Lu5YO9 (space group P3m1)
functional: DFT-PBEsol
m_e*: 0.42 m0

Ba3Sr3As2PBr3 (space group Cm), under biaxial strain of +3.6% in the (010) plane
functional: N12-SX
calculated E_g: 2.03 eV

wurtzite GaAs, (11-20)-plane biaxial strain: +3%, cell clamped out of plane
functional: GFN1-xTB (tight binding)
minimum optical phonon frequency ω_min at the Γ point (imaginary modes negative): 51.72 1/cm

Ca2Au3 (space group P-3m1)
functional: PET-MAD-S 1.6 (machine-learned potential)
G_Hill: 8.03 GPa
aggregate Young's modulus Y (VRH): 22.81 GPa
C11: 60.95 GPa
C12: 52.76 GPa
C13: 26.29 GPa
C33: 95.91 GPa

ordered Sn0.75Ge0.25O2 (space group P-4m2), under biaxial strain of -2% in the (110) plane
functional: DFT-PBEsol
minimum optical phonon frequency ω_min at the Γ point (imaginary modes negative): 46.25 1/cm
one-third of the trace of the high-frequency dielectric tensor: 4.197
n_avg (long-wavelength limit, mean over directions): 2.049

BiGaO2S (space group P4mm)
functional: DFT (LDA)
elastic Debye temperature θ_D: 334.0 K

VNi2Si2 (space group I4/mmm)
functional: DFT-HSE06
minimum optical phonon frequency ω_min at the Γ point (imaginary modes negative): 131.8 1/cm

In4AlP4Sb (space group Imm2)
functional: DFT (LDA)
remark: doubtful: the gap is so narrow that the bands may be inverted
m_h* (harmonic average over directions): 0.103 m0